{"formula": "monoclinic Mg5Ag5Ga2", "sg": "No. 12", "xc": "r2SCAN meta-GGA", "permittivity at 633 nm (ε1)": -19, "permittivity at 633 nm (ε2)": 22}
{"formula": "monoclinic NaTl3Pu2Se6", "sg": "No. 12", "xc": "HSE06 hybrid DFT", "computed least direct gap [eV]": 0.81}
{"formula": "monoclinic Tl2OsCl2F4", "sg": "No. 12", "xc": "r2SCAN meta-GGA", "net magnetic moment [μB per atom]": 0.00}
{"formula": "orthorhombic CaAg2Zn", "sg": "No. 62", "xc": "r2SCAN meta-GGA", "unscreened plasma energy of free electrons [eV]": 4.79, "least unscreened plasma energy over polarisations [eV]": 4.01, "lowest plasmon [eV]": 8.90, "plasmonic quality −ε1/ε2 at 633 nm": 0.96, "sunlight absorbed by an opaque piece [%]": 26, "daylight through a 10 nm film [%]": 34}